Simulation summary

| compound | symmetry | case | experiment | functional | energy of formation [eV/atom] |
|---|---|---|---|---|---|
| ClGeI₃ | R3m | - | - | r2SCAN+rVV10 | -0.5 |
| Br₄NaTi | P2₁/c | - | - | r2SCAN+rVV10 | -1.5 |
| Al2Si4O11 | P1 | - | - | r2SCAN meta-GGA | -3.1 |
| Hf₃Pt₃Sb₄ | I4̄3d | - | - | r2SCAN meta-GGA | -0.8 |
| IrTa₂ | I4/mcm | - | - | DFT (PBE) | -0.4 |
| Cr₂LiMnO₆ | R3 | - | - | r2SCAN meta-GGA | -2.2 |
| tetragonal PbSnF4 | P4/nmm | - | - | DFT (PBE) | -2.3 |
| Cl₃Er | Cmcm | - | Cl3Er (C2/m): formation enthalpy = -998.7 kJ/mol, or -2.588 eV/atom (298 K) | vdW-DF3-opt2 | -2.5 |
| TmAgF4 | P21/m | - | - | r2SCAN meta-GGA | -3.4 |
| Rb2AuRhCl6 | Fm-3m | - | - | r2SCAN+rVV10 | -1.3 |
| Ag₂Al₅Ce | Immm | - | - | r2SCAN meta-GGA | -0.2 |
| RuIr2B2 | P63/mmc | - | - | r2SCAN meta-GGA | -0.2 |
| AgP3 | I-42d | - | AgP3 (phase not stated): formation enthalpy = -69.49 kJ/mol | r2SCAN+rVV10 | 0.1 |
| LiNNi | P2₁/c | - | - | r2SCAN+rVV10 | -0.3 |
| BaLiNbS₄ | I4̄ | - | - | r2SCANh | -1.6 |
| Na2MnCl6 | R-3 | - | - | r2SCAN+rVV10 | -1.6 |
| Al₄NiSi₂Sr | P4/mmm | - | - | r2SCAN meta-GGA | -0.4 |
| HLiO | Cc | - | HLiO (P4/nmm): formation enthalpy = -487.23 kJ/mol (298 K) | r2SCAN+rVV10 | -1.6 |
| F₂Ni₉O₈ | R3̄m | - | - | r2SCAN+U | -1.4 |
| CsNaTe₃ | Cmc2₁ | no spin | - | r2SCAN+rVV10 | -0.7 |
| MgN₄TiV₂ | Pmma | - | - | r2SCAN meta-GGA | -1.4 |
| BiSc₂ | I4/mmm | - | - | r2SCAN meta-GGA | -0.5 |
| YBi2O4Br | P4/mmm | - | - | r2SCAN+rVV10 | -2.2 |
| Ca₂EuN₂ | P3̄m1 | - | - | r2SCAN meta-GGA | -0.8 |